lanthanum cerium nitride (La<sub>2</sub>Ce<sub>3</sub>N<sub>6</sub>) [C2/m] by r2SCAN meta-GGA -> net magnetic moment 0.00 μB per atom
Zr<sub>8</sub>NiAs<sub>4</sub>Te<sub>8</sub> [R3m] by r2SCAN meta-GGA -> net magnetic moment 0.00 μB per atom
V5Ag [P4/nmm] by r2SCAN meta-GGA -> net magnetic moment 0.00 μB per atom
Al<sub>2</sub>MgSb<sub>4</sub>I<sub>8</sub> [P-3m1] by r²SCAN+rVV10 -> net magnetic moment 0.00 μB per atom
In<sub>2</sub>Na<sub>2</sub>K<sub>8</sub>OS<sub>7</sub> [P1] by r²SCAN+rVV10 -> net magnetic moment 0.00 μB per atom
hexagonal HfTiTaC2N [#186] by r2SCAN meta-GGA -> net magnetic moment 0.00 μB per atom
SrSi3O7 [P21] by HSE06 hybrid DFT -> net magnetic moment 0.00 μB per atom
mercury cadmium zinc sulfide (Hg<sub>2</sub>CdZnS<sub>4</sub>) [I-42m] by r2SCAN meta-GGA -> net magnetic moment 0.00 μB per atom
As<sub>2</sub>Te<sub>2</sub>Se [R-3m] by rev-vdW-DF2 -> net magnetic moment 0.00 μB per atom
ordered Hf<sub>0.5</sub>Zr<sub>0.5</sub>O<sub>2</sub> [P-4m2] by HSE06 hybrid DFT -> net magnetic moment 0.00 μB per atom
Na12(CN2)5 [C2/m] by r2SCAN meta-GGA -> net magnetic moment 0.00 μB per atom
titanium molybdenum nitride (TiMoN<sub>2</sub>) [P6<sub>3</sub>/mmc] by r2SCAN meta-GGA -> net magnetic moment 0.00 μB per atom